r²SCAN+rVV10 gives the reaction SiCl2(g) + H* → SiHCl2* (insertion in a surface bond) at a surface Si atom on H-covered Si(001)-2×1 (2.36 nm² cell) a d(Si–Si) at the TS (bond formed) of 2.34 Å, a R(Si-H) in the transition-state geometry, new bond of 1.64 Å, a R(Si-H) in the transition-state geometry, bond broken of 1.91 Å and a lower bound on the TS imaginary frequency of 420 1/cm. r²SCAN+rVV10 predicts that the reaction Si2H6(g) → SiH3* + SiH3* (dissociative adsorption) at the two atoms of one dimer (bare Si and bare Si) on otherwise H-covered Si(001)-2×1, with one Ga atom in the nearest like top site that isn't bonded to the site (no H on Ga, 2.36 nm² cell) has a Si-Si distance at the transition state (a bond that the reaction forms, shorter of two) of 2.56 Å, a Si-Si distance at the transition state (a bond that the reaction forms, longer of two) of 2.92 Å, a R(Si-Si) in the transition-state geometry, bond broken of 2.44 Å and a lower bound on the TS imaginary frequency of 223 1/cm. r²SCAN+rVV10 gives the reaction SiH2Cl2(g) → SiH2Cl* + Cl* (dissociative adsorption) at two neighbouring top atoms (bare Si and bare Si) on otherwise H-covered 4H-SiC(0001) (0.98 nm² cell) (remark: its electronic state is in doubt) a d(Si–Si) at the TS (bond formed) of 3.31 Å, a R(Cl-Si) in the transition-state geometry, new bond of 2.88 Å, a R(Si-Cl) in the transition-state geometry, bond broken of 2.08 Å and a lower bound on the TS imaginary frequency of 187 1/cm. r²SCAN+rVV10 gives the reaction SiH2Cl2(g) → SiH2Cl* + Cl* (dissociative adsorption) at the two atoms of one dimer (bare Si and bare Si) on H-precovered Si0.75Ge0.25(001)-(2×1), reaction site excepted (2.41 nm² cell) (remark: one random arrangement of the alloy) a d(Si–Si) at the TS (bond formed) of 3.02 Å, a R(Cl-Si) in the transition-state geometry, new bond of 2.39 Å, a R(Si-Cl) in the transition-state geometry, bond broken of 2.17 Å and a lower bound on the TS imaginary frequency of 62 1/cm. r²SCAN+rVV10 gives the reaction SiH4(g) → SiH3* + H* (dissociative adsorption) at the two atoms of one dimer (bare Si and bare Si) on clean Si(001)-2×1, with one Ge atom just under the site (2.36 nm² cell) a d(Si–Si) at the TS (bond formed) of 2.79 Å, a R(H-Si) in the transition-state geometry, new bond of 1.60 Å, a R(Si-H) in the transition-state geometry, bond broken of 1.72 Å and a lower bound on the TS imaginary frequency of 170 1/cm. r²SCAN+rVV10 predicts that the reaction Si2Cl6 → SiCl3* + SiCl3* (dissociative adsorption; SiCl3 = trichlorosilyl) on pristine TiN(100) surface (1.16 nm² cell) has a R(Si-Si) in the transition-state geometry, bond broken of 3.14 Å and a lower bound on the TS imaginary frequency of 110 1/cm.